Calculated properties

With LAK on r2SCAN geometries, we obtain for a Ga atom (with a share of the trapped electrons; neighbours O at 1.89, 1.89 and 1.94 Å; nearest metal Ga at 2.39 Å; 2.52 Å from the defect) at an O vacancy (charge 0; the missing O was bonded to 3 Ga; nearest metals Ga at 1.6 Å, Ga at 2.5 Å, Zn at 2.6 Å, Ga at 2.6 Å and Ga at 3.3 Å) in In-Ga-Zn oxide (amorphous, 1:3:2 metal atomic ratio) (remark: such values missed their lab check; a learned potential made the glass) a quadrupole coupling C_Q of ⁷¹Ga of -25.6 MHz and a field-gradient asymmetry η of 0.37. Calculations on a Ga atom (bonded to 4 O; 2.86 Å from the defect) at an O vacancy holding one H (charge -1; as H on metal; the missing O was bonded to 1 Ga and 2 Zn; nearest metals Zn at 1.5 Å, Ga at 1.6 Å, Zn at 1.9 Å, Ga at 3.2 Å and Zn at 3.2 Å) in amorphous Ga-Zn-O with Ga:Zn = 1:2 with LAK on r2SCAN geometries (remark: such values missed their lab check; a learned potential made the glass; metals trap two of the electrons, and in HSE06 such forms are almost never as stable as charge +1) yield a quadrupole coupling C_Q of ⁷¹Ga of 8.1 MHz. Calculations on a Ga atom (with a share of the trapped electrons; neighbours O at 1.87, 1.89 and 1.94 Å; nearest metal Ga at 2.40 Å; 1.61 Å from the defect) at an O vacancy (charge 0; the missing O was bonded to 2 Ga and 1 Zn; nearest metals Ga at 1.6 Å, Ga at 1.7 Å, Zn at 2.6 Å, Ga at 3.0 Å and Ga at 3.3 Å) in amorphous Ga-Zn oxide (Ga:Zn = 5:1) with r²SCAN (remark: such values missed their lab check; a learned potential made the glass) yield a quadrupole coupling C_Q of ⁷¹Ga of -19.5 MHz and a field-gradient asymmetry η of 0.75. Calculations on a Ga atom (bonded to 5 O; 3.77 Å from the defect) at an O vacancy with one H 3.6 Å away (charge -1; as H on metal; the missing O was bonded to 1 In and 2 Ga; the metals nearest to the vacant site are In at 1.5 Å, Ga at 1.7 Å, In at 2.5 Å, Ga at 3.0 Å and Ga at 3.3 Å) in amorphous In-Ga-O with In:Ga = 1:2 with HSE06 on r2SCAN geometries (remark: such values missed their lab check; a learned potential made the glass; metals trap two of the electrons, and in HSE06 such forms are almost never as stable as charge +1) yield a quadrupole coupling C_Q of ⁷¹Ga of -24.1 MHz.